Calculated properties

When interstitial S in GaTi8N4 in I4/m is calculated with r2SCAN meta-GGA, the binding energy Eb of one inserted S atom is 0.15 eV, the partial atomic volume of a single added S atom is 16.8 Å3 and the change in the cell's net magnetic moment due to a single sulfur interstitial is 0.00 μ_B.